Calculated properties

compound, method, remark, binding energy (positive if they attract) (between neutral defects) [eV]
in-plane V_S–V_S divacancy in free-standing monolayer 1T-HfS2, rev-vdW-DF2, depends on the cell's size; not checked against measurements, -0.23